According to PBEsol, HfNb₅Pd₂ [Immm] (remark: doubtful: the cell and its end members may not have kept one structure) has a ΔE_mix vs. Cmmm Nb₃Pd and Cmmm Hf₃Pd of 78.77 meV atom⁻¹.